* Tb₃ThN₄ (Cmmm, #65), neutral N-site vacancy (V_N): r²SCAN (remark: 4f moments left out) net moment change per monovacancy (ΔM_vac) 0.00 Bohr magnetons
* GdInO₃ (gadolinium indate) (Ibca, #73), neutral Gd-site vacancy (V_Gd): r²SCAN net moment change per monovacancy (ΔM_vac) 6 Bohr magnetons
* C1b MnPtSb, neutral Mn-site vacancy (V_Mn): r²SCAN net moment change per monovacancy (ΔM_vac) -5.35 Bohr magnetons
* PtSnO4 (I41md), neutral O vacancy: HSE06 net moment change per monovacancy (ΔM_vac) 0.00 Bohr magnetons
* CuAl2-type Zr₂Ni, neutral Ni-site vacancy (V_Ni): r²SCAN net moment change per monovacancy (ΔM_vac) 0.00 Bohr magnetons
* Nb₃Sb₂Te₅ (I4̄3m, #217), neutral Te-site vacancy (V_Te): r2SCAN+rVV10 net moment change per monovacancy (ΔM_vac) 0.00 Bohr magnetons
* Ba₃PdCd₃ (C2/m, #12), neutral Cd-site vacancy (V_Cd): r²SCAN net moment change per monovacancy (ΔM_vac) 0.00 Bohr magnetons
* Al₂V₂O₇ (C2/c, #15), neutral vanadium-site vacancy (v_V): r2SCAN+U net moment change per monovacancy (ΔM_vac) -5 Bohr magnetons